| Formula | Symmetry | System | Theory | Ionisation energy [eV] |
|---|---|---|---|---|
| Sn3Ge(111) | Pmma | - | r²SCAN | 4.54 |
| ScSiCN | P63mc | (10-10) surface | r²SCAN | 4.66 |